Simulation summary

InGaZnO4 (amorphous, quench rate = 3 K/ps), O atom (bonded to 1 In, 1 Ga and 1 Zn; 2.86 Å from the defect) at an O vacancy holding one H (charge +1; as H on metal; the missing O was bonded to 2 Ga and 1 Zn; nearest metals Ga at 1.7 Å, Zn at 1.8 Å, Ga at 2.1 Å, Zn at 3.6 Å and In at 3.6 Å) | LAK on r2SCAN geometries (remark: such values missed their lab check; a learned potential made the glass; includes a lasting rearrangement of the glass) | quadrupole coupling C_Q of ¹⁷O 4.81 MHz